DFT results

r2SCAN gives Al5Cu12Y2 in No. 166 a states at the Fermi level per eV per atom of its element (Y 4d) of 1.31, a states at the Fermi level per eV per atom of its element (Cu 3d) of 0.11 and a states at the Fermi level per eV per atom of its element (Al 3p) of 0.35. r2SCAN+rVV10 gives La4GeS3 in No. 139 a states at the Fermi level per eV per atom of its element (La 5d) of 0.50, a states at the Fermi level per eV per atom of its element (La 4f) of 0.11, a states at the Fermi level per eV per atom of its element (Ge 4s) of 0.004, a states at the Fermi level per eV per atom of its element (Ge 4p) of 0.24 and a states at the Fermi level per eV per atom of its element (S 3p) of 0.044. r2SCAN predicts that Co3Al3Si in R-3m has a states at the Fermi level per eV per atom of its element (Co 3d) of 0.46, a states at the Fermi level per eV per atom of its element (Al 3p) of 0.21 and a states at the Fermi level per eV per atom of its element (Si 3p) of 0.23. r2SCAN gives Pd4Ba2Ge3Sb in No. 115 a states at the Fermi level per eV per atom of its element (Ba 5d) of 0.49, a states at the Fermi level per eV per atom of its element (Pd 4d) of 0.29, a states at the Fermi level per eV per atom of its element (Ge 4s) of 0.055, a states at the Fermi level per eV per atom of its element (Ge 4p) of 0.70, a states at the Fermi level per eV per atom of its element (Sb 5s) of 0.025 and a states at the Fermi level per eV per atom of its element (Sb 5p) of 0.44. r2SCAN gives NiLaGe in No. 109 a states at the Fermi level per eV per atom of its element (La 5d) of 0.66, a states at the Fermi level per eV per atom of its element (La 4f) of 0.088, a states at the Fermi level per eV per atom of its element (Ni 3d) of 0.68, a states at the Fermi level per eV per atom of its element (Ge 4s) of 0.012 and a states at the Fermi level per eV per atom of its element (Ge 4p) of 0.69. r2SCAN predicts that RuFeV2 in No. 123 has a states at the Fermi level per eV per atom of its element (V 3d) of 1.34, a states at the Fermi level per eV per atom of its element (Fe 3d) of 0.55 and a states at the Fermi level per eV per atom of its element (Ru 4d) of 0.43. r2SCAN gives ZnPtY4 in No. 216 a states at the Fermi level per eV per atom of its element (Y 4d) of 0.81, a states at the Fermi level per eV per atom of its element (Pt 5d) of 0.13 and a states at the Fermi level per eV per atom of its element (Zn 3d) of 0.010. r2SCAN predicts that ZnTiLa2As2O2 in No. 115 has a states at the Fermi level per eV per atom of its element (O 2p) of 0.032. r2SCAN predicts that AuPdY2 in No. 123 has a states at the Fermi level per eV per atom of its element (Y 4d) of 0.75, a states at the Fermi level per eV per atom of its element (Pd 4d) of 0.20 and a states at the Fermi level per eV per atom of its element (Au 5d) of 0.11. r2SCAN gives Zr2Co21B6 in Fm-3m a states at the Fermi level per eV per atom of its element (Zr 4d) of 0.31, a states at the Fermi level per eV per atom of its element (Co 3d) of 1.16 and a states at the Fermi level per eV per atom of its element (B 2p) of 0.18. r2SCAN gives AuSi in No. 12 a states at the Fermi level per eV per atom of its element (Au 5d) of 0.018 and a states at the Fermi level per eV per atom of its element (Si 3p) of 0.085. r2SCAN predicts that Zn2Y2GeSi in No. 59 has a states at the Fermi level per eV per atom of its element (Y 4d) of 0.99, a states at the Fermi level per eV per atom of its element (Zn 3d) of 0.016, a states at the Fermi level per eV per atom of its element (Ge 4s) of 0.003, a states at the Fermi level per eV per atom of its element (Ge 4p) of 0.12 and a states at the Fermi level per eV per atom of its element (Si 3p) of 0.13. r2SCAN predicts that PdRhHfMg in No. 216 has a states at the Fermi level per eV per atom of its element (Hf 5d) of 0.69, a states at the Fermi level per eV per atom of its element (Rh 4d) of 0.40 and a states at the Fermi level per eV per atom of its element (Pd 4d) of 0.25. r2SCAN predicts that AlFeY2C in No. 123 has a states at the Fermi level per eV per atom of its element (Y 4d) of 0.48, a states at the Fermi level per eV per atom of its element (Fe 3d) of 0.45, a states at the Fermi level per eV per atom of its element (Al 3p) of 0.47 and a states at the Fermi level per eV per atom of its element (C 2p) of 0.15. r2SCAN predicts that Rh2PtGa2 in P-3m1 has a states at the Fermi level per eV per atom of its element (Rh 4d) of 0.62, a states at the Fermi level per eV per atom of its element (Pt 5d) of 0.24, a states at the Fermi level per eV per atom of its element (Ga 4s) of 0.045 and a states at the Fermi level per eV per atom of its element (Ga 4p) of 0.20. r2SCAN+U+rVV10 gives VMnI6 in No. 12 a states at the Fermi level per eV per atom of its element (Mn 3d) of 0.31, a states at the Fermi level per eV per atom of its element (V 3d) of 0.38 and a states at the Fermi level per eV per atom of its element (I 5p) of 0.85. r2SCAN gives HfMoN2 in Pnma a states at the Fermi level per eV per atom of its element (Hf 5d) of 0.22, a states at the Fermi level per eV per atom of its element (Mo 4d) of 0.53 and a states at the Fermi level per eV per atom of its element (N 2p) of 0.089. r2SCAN+U+rVV10 gives MnHg2CsI8 in No. 2 a states at the Fermi level per eV per atom of its element (Hg 5d) of 0.037, a states at the Fermi level per eV per atom of its element (Mn 3d) of 0.44 and a states at the Fermi level per eV per atom of its element (I 5p) of 0.75. r2SCAN predicts that TaNb2Ga2 in P4/mbm has a states at the Fermi level per eV per atom of its element (Ta 5d) of 0.43, a states at the Fermi level per eV per atom of its element (Nb 4d) of 0.54, a states at the Fermi level per eV per atom of its element (Ga 4s) of 0.004 and a states at the Fermi level per eV per atom of its element (Ga 4p) of 0.076. r2SCAN gives AlCu4Y2Ge3 in No. 115 a states at the Fermi level per eV per atom of its element (Y 4d) of 0.48, a states at the Fermi level per eV per atom of its element (Cu 3d) of 0.11, a states at the Fermi level per eV per atom of its element (Al 3p) of 0.25, a states at the Fermi level per eV per atom of its element (Ge 4s) of 0.022 and a states at the Fermi level per eV per atom of its element (Ge 4p) of 0.33. r2SCAN gives Ti3VGa2N2 in P3m1 a states at the Fermi level per eV per atom of its element (Ti 3d) of 0.66, a states at the Fermi level per eV per atom of its element (V 3d) of 0.59, a states at the Fermi level per eV per atom of its element (Ga 4s) of 0.008, a states at the Fermi level per eV per atom of its element (Ga 4p) of 0.13 and a states at the Fermi level per eV per atom of its element (N 2p) of 0.044. r2SCAN gives AlMo2C MAX phase a states at the Fermi level per eV per atom of its element (Mo 4d) of 0.74, a states at the Fermi level per eV per atom of its element (Al 3p) of 0.10 and a states at the Fermi level per eV per atom of its element (C 2p) of 0.056. r2SCAN predicts that Sn5Au3Sb in No. 10 has a states at the Fermi level per eV per atom of its element (Au 5d) of 0.054, a states at the Fermi level per eV per atom of its element (Sn 5s) of 0.047, a states at the Fermi level per eV per atom of its element (Sn 5p) of 0.37, a states at the Fermi level per eV per atom of its element (Sb 5s) of 0.040 and a states at the Fermi level per eV per atom of its element (Sb 5p) of 0.34. r2SCAN gives Ni12Mg2Si7 in No. 174 a states at the Fermi level per eV per atom of its element (Ni 3d) of 0.45 and a states at the Fermi level per eV per atom of its element (Si 3p) of 0.41.